Calculated properties

V_Y (q = 0) in YScInAl [F-43m] (32-atom simulation cell, with respect to the elemental phases) was studied in DFT-PBEsol, where its E_f equals 1.12 eV.
V_Sb (q = 0) (site 1 of 3) in Ba2PdCu3Sb4 [P-4m2] (30-atom simulation cell, with respect to the elemental phases) was studied in DFT-r2SCAN (remark: doubtful), where its E_f equals 0.84 eV.